- gas-phase reaction SiCl(CH3)3 + Si(OH)(OSiH3)3 → Si(CH3)3(OSi(OSiH3)3) + HCl, second reactant: a molecular model of a lone silanol; surface modeled: silica: ωB97X-D3(BJ) molar activation entropy from infinitely separated reactants along the singlet reaction path at 1 bar and 298 K -205.8 J/(mol K), zero-point energy of the singlet transition state relative to the separated reactants 5.9 kJ mol⁻¹
- gas-phase abstraction Ru(chd)(CO)3 + NH2 → Ru(cyclo[CH2CHCHCHCHCH])(CO)3 + NH3, chd: 1,3-cyclohexadiene: ωB97X-D3(BJ) activation entropy at 298 K and 1 bar relative to the separated reactants on the doublet surface -132.2 J/(mol K), vibrational zero-point component of Δ‡H on the doublet PES referenced to the separated reactants -3.6 kJ mol⁻¹